Simulation summary

[DFT (r2SCAN)] Ag14AuGa in Amm2, 197Au Mössbauer spectrum: Mössbauer quadrupole splitting of gold = 0.59 mm/s, Au-site Vzz = 4.84 ×10²¹ V/m², EFG asymmetry (Au) = 0.98
[DFT (r2SCAN)] VNiRuIr in Pmmm, 193Ir Mössbauer spectrum: Mössbauer quadrupole splitting of iridium = 1.90 mm/s, Ir-site Vzz = 12.3 ×10²¹ V/m², EFG asymmetry (Ir) = 0.18
[DFT (r2SCAN)] Ir1 Mg5 Rh2 in #139, 193Ir Mössbauer spectrum: Mössbauer quadrupole splitting of iridium = 1.86 mm/s, Ir-site Vzz = 12.0 ×10²¹ V/m², EFG asymmetry (Ir) = 0.00
[DFT (r2SCAN)] Au1 C3 Ta4 in #194, 197Au Mössbauer spectrum: Mössbauer quadrupole splitting of gold = -4.08 mm/s, Au-site Vzz = -38.5 ×10²¹ V/m², EFG asymmetry (Au) = 0.00
[DFT (r2SCAN)] Au1 Ca3 In2 in #123, 197Au Mössbauer spectrum: Mössbauer quadrupole splitting of gold = -0.30 mm/s, Au-site Vzz = -2.81 ×10²¹ V/m², EFG asymmetry (Au) = 0.00
[DFT (r2SCAN)] Fe1 Ir1 Pd1 Rh1 in #99, 193Ir Mössbauer spectrum: Mössbauer quadrupole splitting of iridium = 0.36 mm/s, Ir-site Vzz = 2.30 ×10²¹ V/m², EFG asymmetry (Ir) = 0.00
[DFT (r2SCAN)] Au2 P1 Pd8 in #71, 197Au Mössbauer spectrum: Mössbauer quadrupole splitting of gold = 0.17 mm/s, Au-site Vzz = 1.44 ×10²¹ V/m², EFG asymmetry (Au) = 0.76
[DFT (r2SCAN)] CsCl-type GdAu, 197Au Mössbauer spectrum: Mössbauer quadrupole splitting of gold = -0.04 mm/s, Au-site Vzz = -0.34 ×10²¹ V/m², EFG asymmetry (Au) = 0.00
[r²SCAN+rVV10] Ir1 La4 S1 Te2 in #10, 193Ir Mössbauer spectrum: Mössbauer quadrupole splitting of iridium = -6.79 mm/s, Ir-site Vzz = -43.6 ×10²¹ V/m², EFG asymmetry (Ir) = 0.23
[DFT (r2SCAN)] Pd5Au4Al4 in I4/m, 197Au Mössbauer spectrum: Mössbauer quadrupole splitting of gold = 0.47 mm/s, Au-site Vzz = 4.16 ×10²¹ V/m², EFG asymmetry (Au) = 0.58
[DFT (r2SCAN)] Hf1 Ir2 La1 Zr1 in #119, 193Ir Mössbauer spectrum: Mössbauer quadrupole splitting of iridium = -3.14 mm/s, Ir-site Vzz = -20.3 ×10²¹ V/m², EFG asymmetry (Ir) = 0.12
[DFT (r2SCAN)] Ag3Au3In in P63/m, 197Au Mössbauer spectrum: Mössbauer quadrupole splitting of gold = 0.20 mm/s